First-principles data

At the GGA-PBEsol level, Hf2ZrAuN in P4/mmm shows a density of states within about 0.4 eV of the Fermi level of 0.598 states/eV per atom, a shear modulus (Hill average) of 88.38 GPa, a Young's modulus (Hill average) of 228.4 GPa, an energy of mixing from Hf3AuN and Zr3AuN in the Pm-3m structure of -0.729 meV/atom, a Poisson's ratio (Hill average) of 0.292 and a longitudinal speed of sound in a polycrystal of 4.803 km/s.